rev-vdW-DF2 run on the reaction Pt(MeCp)(CH3)3* → Pt(cyclo[C(CH2)CHCHCHCH])(CH3)3* + H* on Si-terminated PtSi(011) (axes b < a < c) (remark: this method puts whole depositions too far uphill; a pose with a barely broken bond is lower) finished: reaction energy with each species adsorbed separately = -0.86 eV
HSE06-D3(BJ)//r²SCAN+rVV10 run on OH-terminated amorphous Al2O3 (7.2 OH nm⁻²), reaction HCOOH → O2CH* + H* (by O-H scission), lateral cell area: 1.11 nm² (remark: not checked against measurements; one patch of a glass that a learned potential made; the slab has a lower form) finished: ΔE, separated reactants → adsorbed products, annealed surface = -1.42 eV
r²SCAN+rVV10 run on OH-terminated amorphous HfO2 (6.7 OH nm⁻²), reaction O-H* + Hf(NMe2)4 → O-Hf(NMe2)3* + HNMe2 (Hf(NMe2)4 = tetrakis(dimethylamido)hafnium) at a full inhibitor layer of butylamine (bound by BuNH2 + OH* → C4H10N* + H2O; 4.2 per nm²), less one molecule per cell,, lateral cell area: 1.19 nm² (remark: not checked against measurements; one patch of a glass that a learned potential made; the separated products may be too high) finished: net reaction energy with reactants and products at infinite separation = -1.01 eV
HSE06-D3(BJ)//r²SCAN+rVV10 run on methyl-terminated amorphous SiO2 with residual OH (2.8 Si-CH3 and 1.4 OH per nm²), a model of SiOCH, reaction [C4H12NSi]* + Ru(dmbd)(CO)3 → [C4H12NSi]Ru(dmbd)(CO)2* + CO (Ru(dmbd)(CO)3 = tricarbonyl(2,3-dimethylbutadiene)ruthenium) at a full inhibitor layer of bis(dimethylamino)dimethylsilane (bound by SiMe2(NMe2)2 + H* → SiC4H12N* + C2H7N; 0.7 per nm²), lateral cell area: 1.45 nm² (remark: not checked against measurements; one patch of a glass that a learned potential made; the slab may have a lower form) finished: ΔEr for forming the adsorbed products from the non-interacting reactants = 0.62 eV, net reaction energy with reactants and products at infinite separation = 0.88 eV
optB88-vdW//rev-vdW-DF2 run on the reaction MoCl5* + B* → MoCl4* + BCl* on Mo(111) (remark: this method puts whole depositions too far uphill) finished: reaction energy with each species adsorbed separately = 0.03 eV
optB88-vdW//rev-vdW-DF2 run on the reaction Al(CH3CH(CH2)CH3)F2* → AlF2* + CH3CH(CH2)CH3* on Al/Ir-terminated IrAl(110) (remark: this method puts whole depositions too far uphill) finished: reaction energy with each species adsorbed separately = -0.02 eV
r²SCAN+rVV10//rev-vdW-DF2 run on breakup of surface-bound CH2C into adsorbed CH2 and a C adatom on the Si-terminated (011) face of IrSi (unit cell edges b < a < c) (remark: not checked against measurements) finished: reaction energy with each species adsorbed separately = 0.81 eV
ωB97M-V//r²SCAN+rVV10 run on Ge(100)-2×1:H, with a single H on every dimer atom, reaction GeCl4 → GeCl3* + Cl*, lateral cell area: 1.28 nm² (remark: not checked against measurements) finished: ΔEr for forming the adsorbed products from the non-interacting reactants = -0.82 eV
optB88-vdW//rev-vdW-DF2 run on the reaction Mo((CH3)3CNH)((CH3)3CN)(NH2)* → Mo((CH3)3CNH)((CH3)3CN)(NH)* + H* on Mo/N-terminated β-Mo2N(001) (remark: this method puts whole depositions too far uphill; the program warned about an electronic state) finished: reaction energy with each species adsorbed separately = -0.07 eV
RPBE//rev-vdW-DF2 run on splitting of surface-bound SiHF into surface-bound SiF and one hydrogen adatom on the silicon/titanium-terminated (131) face of C54 TiSi2 (a-axis shortest, c-axis longest) (remark: not checked against measurements) finished: reaction energy with each species adsorbed separately = 0.18 eV
r²SCAN+rVV10 run on AlN(0001) with 3/4 ML NH2 and 1/4 ML NH3 on the top-layer Al atoms, reaction N-H* + MoO2Br2 → N-MoO2Br* + HBr, lateral cell area: 1.00 nm² (remark: not checked against measurements; the polar slab has an unscreened field) finished: net reaction energy with reactants and products at infinite separation = 0.28 eV
RPBE//rev-vdW-DF2 run on the reaction cyclo[CH2CH2CH2CH2CH2CH2CH2CH]* → cyclo[CH2CH2CH2CH2CH2CH2CHCH]* + H* on Rh(111) (remark: not checked against measurements) finished: reaction energy with each species adsorbed separately = -0.82 eV
optB88-vdW//rev-vdW-DF2 run on *SiBr2 → *SiBr + *Br on NbSi2(10-12) (Si-terminated) (remark: not checked against measurements) finished: reaction energy with each species adsorbed separately = -0.92 eV
rev-vdW-DF2//r²SCAN+rVV10 run on otherwise adsorbate-free Si(001)-(2×1), reaction Cl* + H* → HCl(g) (recombinative desorption) at neighbouring atoms of two dimers in one row (Ge-Cl and Ge-H), 2.36 nm² slab cell (remark: not checked against measurements; a state with two lone dangling bonds may have a lower, spin-polarized form) finished: reaction energy ΔEr to the isolated products = 1.36 eV, surface reaction energy excluding product desorption = 0.99 eV, desorption energy of the volatile product = 0.37 eV
rev-vdW-DF2 run on SiH2CH3* → SiHCH3* + H* on W(110) (remark: not checked against measurements) finished: reaction energy with each species adsorbed separately = -0.36 eV
r²SCAN+rVV10 run on bare Ru(0001), reaction Ta(NMe2)5 → Ta(NMe2)4* + NMe2* (Ta(NMe2)5 = pentakis(dimethylamido)tantalum) at a full inhibitor layer of bis(dimethylamino)dimethylsilane (bound by SiMe2(NMe2)2 → SiC6H17N2* + ½ H2; 1.9 per nm²), less one molecule per cell,, 1.57 nm² cell (remark: not checked against measurements; the inhibitors move aside, over an unknown barrier) finished: ΔEr for forming the adsorbed products from the non-interacting reactants = -1.31 eV
ωB97M-V//r²SCAN+rVV10 run on otherwise H-passivated 4H-SiC(000-1) surface with bilayer-high steps, reaction CH3* + H* → CH4(g) (recombinative desorption) at two neighbouring atoms of a step's edge (Si-CH3 and Si-H), 2.62 nm² slab cell (remark: not checked against measurements; a state with two lone dangling bonds may have a lower, spin-polarized form; a structure isn't fully relaxed; its electronic state is in doubt) finished: reaction energy ΔEr to the isolated products = 3.28 eV, surface reaction energy excluding product desorption = 3.10 eV, desorption energy of the volatile product = 0.17 eV
optB88-vdW//rev-vdW-DF2 run on reaction Ru(C6H6)(chd)* → Ru(cyclo[CH2CHCHCHCHCH])(C6H6)* + H* on Ru/Si-terminated CsCl-type RuSi(110), chd: 1,3-cyclohexadiene (remark: this method puts whole depositions too far uphill) finished: reaction energy with each species adsorbed separately = -0.46 eV
optB88-vdW//rev-vdW-DF2 run on SiCl2CH3* fragmentation step giving CH3* + SiCl2* on an Ir(111) slab (remark: not checked against measurements) finished: reaction energy with each species adsorbed separately = -0.10 eV
rev-vdW-DF2 run on CpTiCl3* + AlH3* → CpTiCl2* + AlH3Cl* on the Al-terminated Al3Ti(110) surface (remark: this method puts whole depositions too far uphill) finished: reaction energy with each species adsorbed separately = -1.02 eV
r²SCAN+rVV10//rev-vdW-DF2 run on reaction CHC* → CH* + C* on Al/Sc-terminated Al3Sc(111) precovered with 13.8 Al per nm², simulation cell of 1.16 nm² in the surface plane (remark: not checked against measurements) finished: reaction energy with each species adsorbed separately = -1.10 eV
PBE0-D3(BJ) on r²SCAN+rVV10 geometries run on phosphosilicate glass with one P to eight Si (modelled as Si32P4O74), reaction P-O + HF → P-F + H-O of one molecule with one P-O bond, at one 1.58 Å bond picked for a low transition state, with the attacked P bonded to 4 O, and the leaving O to 1 P and 1 Si at an angle of 137° to the bond (remark: the same calculation in r2SCAN+rVV10 missed its lab check on reaction energies; the glass is a bond-switching model) finished: reaction energy relative to the gas-phase molecule and the pristine glass (negative = exothermic) = -0.59 eV
RPBE//rev-vdW-DF2 run on the reaction CH3CH2NHCH3* → CH3CHNHCH3* + H* on Ni-terminated δ-Ni2Si(100) (axes b < a < c) (remark: not checked against measurements) finished: reaction energy with each species adsorbed separately = 0.64 eV
r²SCAN+rVV10 run on bare TiN(100), reaction [C4H9S]* + WF6 → F* + [C4H9S]WF5 at a full inhibitor layer of butanethiol (bound by BuSH → C4H9S* + ½ H2; 5.6 per nm²), 1.78 nm² cell (remark: not checked against measurements; in the adsorbed product the ligand only bridges to the surface; other bonds change too; the reference layer relaxed to a lower form) finished: ΔEr for forming the adsorbed products from the non-interacting reactants = 0.54 eV
PBE0-D3(BJ) on r²SCAN+rVV10 geometries run on hydrogenated amorphous silicon carbonitride (SiCN:H) with 39% H (modelled as Si36N22C28H54), reaction Si-CH3 + NH3 → Si-NH2 + CH4 of one molecule with one Si-CH3 bond, at one 1.87 Å bond picked as typical, with the attacked Si bonded to 2 N and 2 C, and the leaving C to 3 H and 1 Si at angles of 110°, 111° and 113° to the bond (remark: the same calculation in r2SCAN+rVV10 missed its lab check on reaction energies; the glass is a bond-switching model) finished: final-state energy relative to the free reactant molecule and pristine glass (by-product in the gas phase, negative if exoergic) = -0.68 eV
rev-vdW-DF2 on r²SCAN+rVV10 geometries run on amorphous hydrogenated silicon carbide (a-SiC:H) containing 42 at.% hydrogen (Si40C44H60 model), reaction Si-Si + HF → Si-F + H-Si of one molecule with one Si-Si bond, at one 2.49 Å bond picked for a low product, with the attacked Si bonded to 1 H, 2 C and 1 Si, and the leaving Si to 3 C and 1 Si at angles of 98°, 107° and 135° to the bond (remark: the same calculation in r2SCAN+rVV10 missed its lab check on reaction energies; the glass is a bond-switching model) finished: reaction energy relative to the gas-phase molecule and the pristine glass (negative = exothermic) = -1.85 eV
r²SCAN+rVV10//rev-vdW-DF2 run on reaction Ti(N(CH3)2)3(Cp)* + H* → Ti(N(CH3)2)3* + CpH* on Al-terminated γ-TiAl(110) (remark: this method puts whole depositions too far uphill; the slab's lower magnetic state isn't used) finished: reaction energy with each species adsorbed separately = -0.37 eV
r²SCAN+rVV10//rev-vdW-DF2 run on reaction Ti(cyclo[CCHCHCHCH])* → Ti* + cyclo[CCHCHCHCH]* on Si-terminated TiSi(210) (axes b < c < a) (remark: this method puts whole depositions too far uphill) finished: reaction energy with each species adsorbed separately = 1.23 eV
RPBE//rev-vdW-DF2 run on CH3N(CH)CH2* → CH3NCH2* + CH* on Al/Rh-terminated RhAl(110) (remark: not checked against measurements) finished: reaction energy with each species adsorbed separately = 0.80 eV
RPBE//rev-vdW-DF2 run on the reaction CH2CO* + O* → CHCO* + OH* on Ni(111) (remark: not checked against measurements) finished: reaction energy with each species adsorbed separately = -0.17 eV
r²SCAN+rVV10//rev-vdW-DF2 run on the reaction CH3CH(CH)NCHCH* → CH3C(CH)NCHCH* + H* on Ni/Si-terminated NiSi(010) (axes b < a < c) (remark: not checked against measurements) finished: reaction energy with each species adsorbed separately = -0.27 eV
r²SCAN+rVV10//rev-vdW-DF2 run on the reaction Ta(CH3C(CH2)CH3)(CH3)3Cl* → Ta(CH3)3Cl* + CH3C(CH2)CH3* on Al-terminated Al3Ta(110) (remark: this method puts whole depositions too far uphill) finished: reaction energy with each species adsorbed separately = -1.17 eV